Calculated properties

DFT-PBEsol predicts that Mo$_2$CoNi$_2$Si$_4$ in P3m1 has an E$_f$ of -0.15 eV per atom. SevenNet-0 (machine-learned potential) predicts that Pt$_2$Ag in Cmcm has an E$_f$ of 0.06 eV per atom. DFT (r2SCAN) predicts that NaLi$_2$CrO$_4$ in I$\bar{4}$2m has an E$_f$ of -2.14 eV per atom. DFT-PBEsol predicts that VMnIrNi in Pmmm (remark: doubtful) has an E$_f$ of -0.33 eV per atom.